Calculated properties

We ran EAM (force field) on orthorhombic TiTaW6 (Pmmm) ((001) in-plane biaxial strain of +0.8%) and found that its elastic strain energy is 2.773 meV atom⁻¹ and its average in-plane normal stress (+ tensile, − compressive) is 3.406 GPa.

We ran PBE+D3(BJ) on monoclinic VHfS4 (P2/m) and found that its magnetic moment is 0.17 μ_B/atom.

We ran DFT-PBE on CuPt-ordered Ga2AsSb (R3m) and found that its lattice constant a is 4.235 Å, its lattice constant c is 20.76 Å, its ρ is 5.191 g/cm3 and its average nearest-neighbour interatomic distance is 2.543 Å.

We ran DFT-PBE on rhombohedral YSc2AlN4 (R3m) (remark: doubtful: the gap is so narrow that the bands may be inverted) and found that its CBM effective mass is 0.27 m₀.